| Compound | Symmetry | Functional | Formation energy [eV per atom] | lab value |
|---|---|---|---|---|
| HfSn | Cmcm, #63 | r²SCAN | -0.2 | - |
| HgGa₂Se₂S₂ | C2, #5 | r²SCAN | -0.6 | - |
| TaNbPb | P4/nmm, #129 | r²SCAN | 0.2 | - |
| ZrNbNi₃Si | R3m, #160 | r²SCAN | -0.5 | - |
| TlLaMgWO6 | P21/m | HSE | -2.5 | - |
| BaCuGe | C2/m, #12 | r²SCAN | -0.5 | - |
| Li₂₃Zr₁₂N₂₃ | P31m, #157 | r²SCAN | -1.3 | - |
| MnIrGa₂ | I4/mmm, #139 | r²SCAN | -0.4 | - |
| TeO₂ | P4₁2₁2, #92 | r2SCAN+rVV10 | -1.0 | TeO2 (orthorhombic, Pbca): formation enthalpy -323 kJ/mol |
| Pb₂Hf₃O₈ | C2/m, #12 | r²SCAN | -2.9 | - |
| Cu₈Mo₃O₁₆(SO₄) | Pm, #6 | HSE | -1.3 | - |
| K₄Ag(CN₂)₂Br | Immm, #71 | r2SCAN+rVV10 | -0.6 | - |
| Ag2ZnGeTe4 | I-4 | HSE06+D3 | -0.2 | - |
| Sr₄Mg₂₀Ge₁₅ | P4/m, #83 | r²SCAN | -0.4 | - |
| antifluorite Rb₂O | Fm3̄m, #225 | r²SCAN | -1.1 | formation enthalpy -1.1412 eV/atom (298 K) |
| Fe₅Pt₃ | Cmmm, #65 | r²SCAN | -0.2 | - |
| Nb₆As₅S₄ | P6̄2m, #189 | B3LYP | -0.8 | - |
| La3AlN | P63/mmc | r²SCAN | -0.9 | - |
| Ac₂O₃ | P4₂/nmc, #137 | HSE | -3.4 | - |
| Sn₂Ge₂O₇ | P1̄, #2 | r²SCAN | -1.7 | - |
| stannite Cu2CdSiTe4 | I-42m | r2SCAN+rVV10 | -0.2 | - |
| CdC2O4 | P21/c | r2SCAN+rVV10 | -1.3 | - |
| HfBeC | P6₃/mmc, #194 | r²SCAN | -0.6 | - |
| MgAuGa | Pnma, #62 | r²SCAN | -0.4 | - |